Calculations on Al2Ca3Te6 [R3, #146] (-2% isotropic strain within the (0001) plane) with HSE06 yield a calculated bandgap of 1.8 eV. Experimentally, unstrained SiC (3C, F-43m) has a band gap of 2.36 eV (approximate). Calculations on 3C-SiC [F-43m] (+0.5% biaxial strain in the (111) plane) with GLLB-SC yield a calculated bandgap of 2.5 eV.